[HISS] LiNaO2Zn(100) slab in #12, 10.5 Å film: IP = 5.57 eV
[TASK] Fr2I6Th(10-10) slab in #164, 14.5 Å film: IP = 5.98 eV
[BLYP] Bi2I2STe, neutral Bi vacancy (next to 3 I, 2 S and 1 Te) in a sheet, 36-atom cell (remark: doubtful): IP = 5.29 eV
[DFT (PBEsol)] Li2MnTeO6 in C2, (100) surface, 9.5 Å film: IP = 6.09 eV
[vdW-DF3-opt1] Cs2PtH4 in P42/mnm, (100) surface, 6.1 Å film: IP = 4.33 eV
[vdW-DF-cx] lithium yttrium tetrafluoride (LiYF4) in #88, (001)-oriented surface, 8.0 Å film: IP = 8.67 eV
[HSE06 hybrid DFT] BrClO2Sc2, Te dopant on a Br site in a sheet, 1 in 4 (remark: doubtful): IP = 6.84 eV
[HSE06@PBE] Ga5NP4(100) slab in #44, 7.4 Å film: IP = 6.06 eV
[r2SCAN meta-GGA] Br2Cl4PtTl2(101) slab in #139, 22.8 Å film: IP = 6.90 eV
[HSE06 hybrid DFT] In6PSb5(100) slab in #5, 6.8 Å film: IP = 5.08 eV
[GAM] Cl4HgIn2Pb(010) slab in #12, 10.8 Å film: IP = 5.05 eV
[DFT (PBEsol)] KBiSTe in R3m, (11-20) surface, 8.6 Å film: IP = 4.49 eV
[BEEF-vdW] AlGaSe4Sr(101) slab in #125, 9.6 Å film: IP = 5.94 eV
[HISS] As2PtY2, film, in (11-20) orientation,, about 8 Å thick (on the ordered crystal's own axes) (remark: doubtful: this k-mesh is coarse for a metal): IP = 4.09 eV
[r2SCAN+D3(BJ)] RbAg2Cl3 in Immm, (010) surface, 8.2 Å film: IP = 5.83 eV
[HSE12s] Nb3SBr7 in P3m1, sheet, 1 layer (remark: doubtful): IP = 6.60 eV